{"compound": "Cs₂LaBiS₄", "space_group": "P2/m, No. 10", "method": "DFT (r2SCAN)", "average distance from the Cs site to its 6 nearest neighbors [angstrom]": 3.518}
{"compound": "CsAuO₂", "space_group": "C2/m, No. 12", "method": "hybrid DFT (HSE06)", "average distance from the Cs site to its 6 nearest neighbors [angstrom]": 3.056}
{"compound": "CsHBrI", "space_group": "Pm, No. 6", "method": "DFT (r2SCAN)", "average distance from the Cs site to its 6 nearest neighbors [angstrom]": 3.750}
{"compound": "CsAgO₂", "space_group": "C2/c, No. 15", "method": "hybrid DFT (HSE06)", "average distance from the Cs site to its 6 nearest neighbors [angstrom]": 3.147}